DFT results

compound	system	method	remark	distance from the attacked Si to the leaving C [Å]	distance from the attacked Si to the molecule's S [Å]	distance from the molecule's S to the transferred H [Å]	distance from the leaving C to the transferred H [Å]
hydrogenated amorphous silicon carbide (SiC:H) with 42% H (modelled as Si40C44H60)	reaction Si-C + H2S → Si-SH + H-C of one molecule with one Si-C bond, at one 1.9 Å bond picked for a low transition state, with the attacked Si bonded to 4 C, and the leaving C to 4 Si at angles of 86°, 121° and 122° to the bond, at the transition state	r2SCAN+rVV10	the glass is a bond-switching model	2.28	2.66	2.03	1.14